First-principles data

formula; system; theory; result
TS for the homogeneous vapor-phase exchange of ligands that converts WH(O)F3 and SiH4 into WH2(O)F2 and SiH3F; reaction path with 2S+1 = 1; ωB97X-V; "r(Si–F) for the bond being formed 1.98 Å; MBO(Si···F) for the bond being formed 0.44"
gas-phase protonolysis TS for SiF3I + HI → SiF2I2 + HF; reaction path with 2S+1 = 1; ωB97X-D3(BJ); "length of the Si-F bond being cleaved 1.86 Å; Mayer bond order of the breaking Si–F bond 0.60; length of the H-I bond being cleaved 2.01 Å; Mayer bond order of the breaking H–I bond 0.38; r(Si–I) for the bond being formed 2.71 Å; MBO(Si···I) for the bond being formed 0.75"
gas-phase ligand-exchange reaction SiF4 + SiCl4 → SiClF3 + SiCl3F; -; ωB97X-D3(BJ); "length of the reacting Si–F bond in the first reactant 1.57 Å; Mayer bond order (MBO) of the reactive Si–F bond in the first reactant 1.20; q_Hirshfeld(Si) in the first reactant 0.69 e; bond distance d(Si–Cl) (reactant 2, reacting bond) 2.02 Å; Mayer bond order of the reacting Si-Cl bond in the second reactant 1.25; Hirshfeld charge on Si in the second reactant 0.34 e"
second intermediate in the aqueous cleavage of the Si-F bond of Si(OH)3-F by water; "2 further explicit waters, in pure water, associative path; at this point: adduct"; B3LYP-D4/C-PCM; length of the Si–F bond to the leaving group 1.753 Å